Simulation summary

Within HSE06+D3, Na3O(CN) [P4mm] is found to have a magnetic moment of 0.00 μB/atom.
Within r2SCAN+rVV10, Rb2CeBr6 [Fm-3m] is found to have a magnetic moment of 0.00 μB/atom.
Within DFT (r2SCAN), CaNiAl2 [Cmcm] is found to have a magnetic moment of 0.00 μB/atom.
Within DFT (PBEsol), Na2SO4·H2O [Pmn21] is found to have a magnetic moment of 0.00 μB/atom.
K2ThSb2 [P-3m1] was studied in r2SCAN+rVV10, where its magnetic moment equals 0.00 μB/atom.
Within r2SCAN+rVV10, NH4InBr2 [Pmm2] is found to have a magnetic moment of 0.00 μB/atom.
Within DFT (r2SCAN), Ca2YH2F5 [P3m1] is found to have a magnetic moment of 0.00 μB/atom.
Within DFT (r2SCAN), Mg3NiPt2Sn3 [P3m1] is found to have a magnetic moment of 0.00 μB/atom.
Within DFT (PBEsol), Th3OsIr2Sn3 [P-62m] is found to have a magnetic moment of 0.00 μB/atom.
Nd2W2O7(TeO3)2 [P-1] was studied in DFT (r2SCAN) (remark: 4f moments left out), where its magnetic moment equals 0.00 μB/atom.
La2GeI2 [R-3m] was studied in r2SCAN+rVV10, where its magnetic moment equals 0.00 μB/atom.
Within DFT (r2SCAN), InI [Cmcm] is found to have a magnetic moment of 0.00 μB/atom.
RbGaH4 [P4/nmm] was studied in DFT (PBEsol), where its magnetic moment equals 0.00 μB/atom.
AgAuBr4 [I4/mcm] was studied in optB86b-vdW, where its magnetic moment equals 0.00 μB/atom.
Cs2KCoH6 [Fm-3m] was studied in DFT (r2SCAN), where its magnetic moment equals 0.00 μB/atom.
Within r2SCAN+rVV10, CsSnBr3 [Cmcm] is found to have a magnetic moment of 0.00 μB/atom.
Within DFT (r2SCAN), Zr2Al [I4/mcm] is found to have a magnetic moment of 0.00 μB/atom.
Within DFT (r2SCAN), magnesium molybdate (MgMoO4) [P-421m] is found to have a magnetic moment of 0.00 μB/atom.
Within HSE06+D3, dihafnium sulfide (Hf2S) [P63/mmc] is found to have a magnetic moment of 0.00 μB/atom.
Hg3Te2I2 [C2] was studied in r2SCAN+rVV10, where its magnetic moment equals 0.00 μB/atom.
Within DFT (r2SCAN), LiSi8 [Cm] is found to have a magnetic moment of 0.00 μB/atom.
CaMgIn6 [Fm-3m] was studied in DFT (r2SCAN), where its magnetic moment equals 0.00 μB/atom.
TeIBr [P21/c] was studied in optB86b-vdW, where its magnetic moment equals 0.00 μB/atom.
Within r2SCAN+U, Li2FeTcO6 [R3] is found to have a magnetic moment of 0.00 μB/atom.
Within r2SCAN+rVV10, In2Zr3S8Br2 [C2/m] is found to have a magnetic moment of 0.00 μB/atom.
CdSbS2Br [C2/m] was studied in HSE06+D3, where its magnetic moment equals 0.00 μB/atom.
LiAg(CO3)2 [P-1] was studied in r2SCAN+D4, where its magnetic moment equals 0.00 μB/atom.
Within DFT (PBEsol), CsPoF5 [P4mm] is found to have a magnetic moment of 0.00 μB/atom.
Within r2SCAN+rVV10, Al2TeS4 [I4/m] is found to have a magnetic moment of 0.00 μB/atom.
Within DFT (r2SCAN), β-uranyl sulfate [P21/c] is found to have a magnetic moment of 0.00 μB/atom.
Within DFT (r2SCAN), disilicon dinitride oxide (Si2ON2) [Pbcn] is found to have a magnetic moment of 0.00 μB/atom.
TiIrBe [P-62m] was studied in DFT (PBE), where its magnetic moment equals 0.00 μB/atom.